DFT results

When an adlayer of MoCp on Si-terminated tetragonal MoSi2(112) (1.24 nm² cell) is calculated with optB88-vdW//rev-vdW-DF2 (remark: not checked against measurements), the mean reaction energy per adsorbate for forming the adlayer from Mo(s), CH4(g) and H2(g), at 0.8 nm⁻² is 3.42 eV, the mean reaction energy per adsorbate for forming the adlayer from Mo(s), CH4(g) and H2(g), at 1.6 nm⁻² is 3.42 eV, the mean reaction energy per adsorbate for forming the adlayer from Mo(s), CH4(g) and H2(g), at 2.4 nm⁻² is 3.50 eV, the mean reaction energy per adsorbate for forming the adlayer from Mo(s), CH4(g) and H2(g), at 3.2 nm⁻² is 3.54 eV and the mean reaction energy per adsorbate for forming the adlayer from Mo(s), CH4(g) and H2(g), at 4.0 nm⁻² is 4.14 eV.